Crystal  Space group  Functional  Result
SrAcVO4  I4mm  r²SCAN+U  shortest V–O bond length 1.95 Å; shortest Ac–O bond length 2.43 Å; shortest Sr–O bond length 2.50 Å
CrRhAs  P-62m  r2SCAN  C_abs/V of a small sphere in water (400–700 nm) 14 μm²/μm³; C_abs/V of a small sphere in water (700–1350 nm) 4.5 μm²/μm³
Sc3Mg3Co  Fd-3m  r2SCAN  average net Bader charge per Sc atom 1.29 e; average net Bader charge per Mg atom -0.32 e; average net Bader charge per Co atom -2.93 e
HoCo12B6  R-3m  r2SCAN  local magnetic moment on Ho excluding 4f moments -0.09 μB; local magnetic moment on B excluding 4f moments -0.06 μB